DFT results

r²SCAN gives Fe4Ni (space group I4/m) a surface energy for the energetically favored orientation and termination of 2.37 J m-2 and a WF of the most easily formed facet in its most stable termination of 4.78 eV.

r2SCAN+rVV10 gives ZrIrSi (space group #62) a surface energy for the energetically favored orientation and termination of 2.47 J m-2.

r²SCAN predicts that ZrRhGe (space group #62) has a surface energy for the energetically favored orientation and termination of 1.81 J m-2.

r²SCAN gives Ta₅Al₃C (space group #193) a surface energy for the energetically favored orientation and termination of 2.27 J m-2 and a WF of the most easily formed facet in its most stable termination of 4.59 eV.

r²SCAN predicts that ZrMnPt6 (space group P4/mmm) has a surface energy for the energetically favored orientation and termination of 1.84 J m-2 and a WF of the most easily formed facet in its most stable termination of 5.24 eV.

r²SCAN predicts that Fe₄CoAlB₂ (space group #140) has a surface energy for the energetically favored orientation and termination of 2.01 J m-2 and a WF of the most easily formed facet in its most stable termination of 3.99 eV.

r²SCAN predicts that Zr3AlO (space group Cmcm) has a surface energy for the energetically favored orientation and termination of 1.63 J m-2 and a WF of the most easily formed facet in its most stable termination of 3.78 eV.

r²SCAN gives Hf6C (space group P-31m) a surface energy for the energetically favored orientation and termination of 1.82 J m-2 and a WF of the most easily formed facet in its most stable termination of 3.26 eV.